Computed values

- NbWMo4 (Cmm2), (1 0 0)-oriented surface, 9.5 Å thick: r²SCAN+SOC work function 4.01 eV
- TaPd3 (Pmmn), (1 0 0)-oriented surface, 9.1 Å thick: r2SCAN work function 4.80 eV
- Co2PtNi2Al5 (P4/mmm), (1 1 0)-oriented surface, 6.0 Å thick: r²SCAN+rVV10 work function 4.98 eV
- Co4Ni3 (Immm), (1 1 0)-oriented surface, 6.0 Å thick: r2SCAN work function 4.98 eV
- Ni3Te2Se4 (C2/m), (1 1 0)-oriented surface, 10.8 Å thick: PBEsol work function 5.13 eV
- SrRu2O6 (P-31m), (11-20) surface, 10.5 Å film: PBEsol work function 5.05 eV
- NiZnAs (P4/nmm), (0 0 1)-oriented surface, 11.0 Å thick: HSE06 work function 4.34 eV
- Sr2Ni2As2N (C2/m), (0 1 0)-oriented surface, 4.0 Å thick: PBEsol work function 2.72 eV
- BaGa2Ge2 (Cmcm), (1 1 0)-oriented surface, 12.2 Å thick: optB88-vdW work function 3.19 eV
- LaTi2Ga4, (100) surface slab, ~14 Å thick, indexed on the ordered crystal's axes, outermost Ga replaced by In: AM05 work function 3.84 eV
- ordered W0.5Mo0.5C (Imm2), (1 0 0)-oriented surface, 5.8 Å thick: PBEsol work function 4.53 eV
- Ni7GaP2 (I4/mmm), (1 0 0)-oriented surface, 7.2 Å thick: PBEsol work function 4.76 eV